Simulation summary

TiB2 in I41/amd; DFT (r2SCAN); calculated density: 4.55 g/cc; energy relative to competing phases: 22 meV/atom; cohesive energy: 6.78 eV atom⁻¹; DOS(E_F): 0.05 per eV per atom [measured: TiB2 (P6/mmm): cohesive energy = 445 kcal/mol (derived from the formation enthalpy); TiB2 (hexagonal, P6/mmm): density = 4.52 g/cm³ (theoretical density)]
YBaGe in Pnma; DFT (r2SCAN); enthalpy of formation: -0.65 eV atom⁻¹
Pt2Pd2Co in P2/m; DFT (r2SCAN); highest magnetic moment on any atom: 2.29 Bohr magnetons; magnetization: 0.57 T; spin polarization ratio at the Fermi energy (absolute value): 41 %; energetic preference for ferromagnetism over the lowest-lying alternative ordering: 22 meV per magnetic atom
SiC2N4 in Pn-3m; hybrid DFT (HSE06); magnetization M: 0.00 Bohr magnetons per atom
Ni2B in I4/mcm, (101) surface; BEEF-vdW, on RPBE's structures; H adsorption energy (BEEF-vdW): -0.18 eV
CoGeTeO6 in Cm; r2SCAN+U; enthalpy of formation: -1.45 eV atom⁻¹
Sn2Zn2As3N in C2; hybrid DFT (HSE06); atomic volume: 21.8 A^3/atom
Be2Ge2SbAs3 in C2; DFT (r2SCAN); calculated density: 5.01 g/cc; energy relative to competing phases: 24 meV/atom; cohesive energy: 3.47 eV atom⁻¹
CdCaRb2F6 in P4/nbm; DFT (r2SCAN); self-trapping energy E_ST of a hole: 0.60 eV; ε_STH − ε_VBM: 1.54 eV
AlFe6Te3 in Cmcm; DFT (r2SCAN); calculated density: 6.32 g/cc; energy relative to competing phases: 280 meV/atom; cohesive energy: 3.74 eV atom⁻¹; DOS(E_F): 0.45 per eV per atom
Zr4InN3 in P63/mmc, (0001) surface; DFT (r2SCAN); γ_surf: 1.88 J/m^2
Mo6Ga3N4 in P-6m2; DFT (r2SCAN); atomic volume: 12.2 A^3/atom
OsHf16Mg15N32 in P-4m2, temperature: 300, carriers: holes, doping: 19; AMSET in r2SCAN with spin-orbit coupling; AMSET-calculated hole mobility μ_h at 300 K: 12 cm² V⁻¹ s⁻¹; p-type Seebeck coefficient S (10¹⁹ cm⁻³, 300 K, AMSET): 427 μV K⁻¹; AMSET-calculated p-type power factor maximized over carrier concentration at 300 K: 11.9 μW/(cm K²)
Ga14ZnGeN16 in P-4m2; r2SCANh; atomic volume: 11.3 A^3/atom
ZnHg3S4 in I-42m, (001) surface; DFT (r2SCAN); γ_surf: 0.24 J/m^2
MnSi2 in P6222; DFT (r2SCAN); modulus of elasticity in shear: 114 GPa; elastic modulus (E): 289 GPa